First-principles data

* Pb₄Te₃S in Pm3̄m, #221: PET-OMat-S (machine-learned potential) modulus of rigidity (Hill average) 20.51 GPa, polycrystalline Young's modulus (Hill) 53.06 GPa, ν (Hill average) 0.294, longitudinal wave velocity of the polycrystalline aggregate 3.021 km/s, polycrystalline transverse sound velocity 1.633 km/s, Debye temperature from elastic constants 168.2 K
* Pb₅S₄Se in C2/m, #12: DFT (PBE) lattice parameter a 14.16 Å, b-axis length 4.271 Å, c 10.47 Å, crystal density 7.489 g/cm^3, average nearest-neighbor distance ⟨dNN⟩ 3.000 Å, conventional-cell β 119.5 °
* β-GaAlO₃, Pb_Ga defect, 25% Pb doping: DFT (PBEsol) (remark: doubtful: the moment doesn't fit the electron count, so bands are partly filled on this k-mesh) net μ_spin per cell 0.695 Bohr magnetons, maximum local spin moment 0.140 Bohr magnetons
* AgAl in R3̄m, #166, (112̄0) surface plane, film thickness 10.4 Å: DFT-LDA (remark: doubtful: it includes the strain energy of another functional's geometry) surface energy 1.1 J/m²
* Ni₂SiGe in Pmc2₁, #26, (010) surface plane, film thickness 17.0 Å: MACE-MPA-0 (machine-learned potential) surface energy 1.9 J/m²
* LaSbO₄ in Pbcn, #60, (010) surface plane, film thickness 19.4 Å: r2SCAN meta-GGA ionization potential 5.5 eV
* Al₂PAs in Cm, #8, (010) surface plane, film thickness 6.0 Å: PBE+D3 calculated minimum direct band gap 0.323 eV
* Ti₃CoPd₂Ge₃ in Amm2, #38, (010) surface plane, film thickness 22.9 Å: DFT (PBE) D(E) averaged from about 0.2 eV below to about 0.2 eV above EF 0.774 states/eV per atom
* Sn₅Ge₃Si₂ in Cm, #8, Al_Sn defect (next to 4 Sn), site fraction 1/15: MACE-MPA-0 (machine-learned potential) ΔE_sub 0.1 eV
* MgSnP2 in I-42d, neutral Sn vacancy, 32-atom cell: r2SCAN meta-GGA net μ_spin per cell 2.005 Bohr magnetons, maximum local spin moment 0.216 Bohr magnetons
* Ru₄GeSi₃ in R3, #146, neutral Ge_Si defect, 32-site supercell, all Δμ = 0 relative to the elemental phases: r2SCAN meta-GGA E_f 0.8 eV
* Ru2PtNi in P4mm, (110) surface, 3.8 Å film: DFT (PBEsol) D(E) averaged from about 0.2 eV below to about 0.2 eV above EF 1.561 states/eV per atom
* InGaNAs in R3m, neutral Ga vacancy, 28-atom cell, from the pure elements: optB88-vdW (remark: doubtful: it includes the strain energy of another functional's geometry) E_f 1.7 eV
* PdNiSn2 in Pmn21, (100) surface, 5.8 Å film: DFT (PBEsol) work function φ 4.3 eV
* YbSi, film with its surfaces parallel to the (001) planes, film thickness ~8 Å: DFT (PBEsol) work function φ 3.6 eV
* fcc Cu, (110) surface plane, film thickness 8.8 Å: DFT (PBEsol) work function φ 4.5 eV [expt.: work function = 4.48 eV (fcc, single crystal, (110) face, photoemission)]
* Se₃S₅ in I4/mmm, #139: PET-OMat-S (machine-learned potential) (remark: doubtful: the cell and its end members may not have kept one structure) mixing enthalpy (reference states: S and Se, both in space group Cmmm) 14.16 meV/atom
* wurtzite CdTe in P6₃mc, #186, (101̄0) surface plane, film thickness 4.0 Å: HSE06@PBE CBM depth below vacuum 3.4 eV [expt.: CdTe (zinc blende, F-43m): electron affinity = 4.3 eV]
* WMo₃N₂ in Pmm2, #25: DFT-LDA lattice parameter a 4.212 Å, b-axis length 4.214 Å, c 7.880 Å
* In₂AsSb in Pmn2₁, #31, (100) surface plane, film thickness 4.5 Å: DFT (PBE) CBM depth below vacuum 3.7 eV
* GaSc2SbSeTe5 in Pm: DFT-LDA (remark: doubtful: it includes the strain energy of another functional's geometry) mixing energy relative to GaSb₃SeTe₅ and GaSc₃SeTe₅ in the Pm structure 2.514 meV/atom
* In₄Ga₄AsP₇ in Pm, #6: revTPSS harmonic average of the effective mass of holes over crystal directions 0.161 mₑ
* La₂YSe₃ in Immm, #71: DFT (PBEsol) crystal density 6.465 g/cm^3, average nearest-neighbor distance ⟨dNN⟩ 2.915 Å, lattice parameter a 4.164 Å, b-axis length 5.928 Å, c 12.56 Å, average distance d_avg from La to the 6 nearest atoms 2.989 Å
* ZrPtSe₄ in P3̄m1, #164, Sb_Pt defect, site fraction 1/4: PBE+D3(BJ) ΔE_sub 0.7 eV
* Al₃InN₄ in Pmmm, #47: revPBE ΔEf -0.7 eV atom⁻¹
* Ge₃Si₂C₃ in P3m1, #156, neutral Ge_Si defect (site 1 of 2), cell size N_atoms = 32: PBE+D3(BJ) D(E) averaged from about 0.4 eV below to about 0.4 eV above EF 0.115 states/eV per atom
* LiIn in Pm3̄m, #221, neutral Li_In defect, 32-site supercell, μ_In at the In-rich limit: DFT-LDA E_f 0.8 eV
* sphalerite (ZnS), (110) surface plane, film thickness 3.9 Å: DFT (PBE) surface energy 0.3 J/m²
* In₄Sb₃As in P4̄3m, #215, Sn_In defect, site fraction 1/16: PET-OMat-S (machine-learned potential) ΔE_sub 0.3 eV
* In₂TeSe in R3m, #160, 2D sheet, 3L: r2SCAN+D3(BJ) (remark: doubtful) CBM depth below vacuum 4.3 eV
* CuGaTe₂ in R3̄m, #166, Pb_Cu defect, site fraction 1/7: SevenNet-l3i5 (machine-learned potential) ΔE_sub -0.1 eV
* MnP-type CrP, (100) surface plane, film thickness 10.7 Å: DFT (PBE) (remark: doubtful) average nearest-neighbor distance ⟨dNN⟩ 2.314 Å, geometric slab thickness excluding atomic radii 9.840 Å, shortest interatomic distance 2.292 Å